A Ga atom (bonded to 4 O; 3.77 Å from the defect) at an O vacancy holding two H (charge 0; as two H on metals; the missing O was bonded to 1 Ga and 3 Zn; nearest metals Ga at 1.6 Å, Zn at 2.1 Å, Zn at 2.2 Å, Zn at 3.0 Å and Zn at 3.5 Å) in amorphous gallium zinc oxide with an atomic Ga:Zn ratio of 1:5 was studied in r2SCAN meta-GGA (remark: such values missed their lab check; a learned potential made the glass; includes a lasting rearrangement of the glass), where its quadrupole coupling C_Q of ⁷¹Ga equals 16.2 MHz and its field-gradient asymmetry η equals 0.46.

Within PBEsol ΔSCF on r2SCAN+rVV10 geometries, a Sn atom (bonded to 2 N, and to Al of the surface) of intact adsorbed Sn(NMe2)4 on pristine aluminum (111) substrate (at a coverage of 0.91/nm²) (remark: not checked against measurements; partly dissociated, with a bond stretched by over 18%; at best metastable, as a reacted form is lower) is found to have a core-level Sn 3d5/2 binding-energy shift (relative to Sn bonded to 4 N in gaseous Sn(NMe2)4, after adding the adsorbate-free surface's work function) of -1.99 eV.

An O atom (bonded to 4 Zn at 1.92 to 1.99 Å) in amorphous gallium zinc oxide with an atomic Ga:Zn ratio of 1:2 (pristine structure from quench run 7) was studied in r2SCAN with semicore states (remark: such values missed their lab check; a learned potential made the glass), where its quadrupole coupling C_Q of ¹⁷O equals 1.70 MHz.

Within ωB97X-D3(BJ), the transition state for conversion of WOCl4 and PH3 into WO(PH2)Cl3 and HCl by homogeneous vapor-phase protonolysis (on the singlet surface) is found to have a W-Cl distance (breaking bond) of 2.78 Å, a W-Cl Mayer bond order (breaking bond) of 0.44, a H-P distance (breaking bond) of 1.69 Å, a H-P Mayer bond order (breaking bond) of 0.46, a W-P distance (forming bond) of 2.53 Å and a W-P Mayer bond order (forming bond) of 0.82.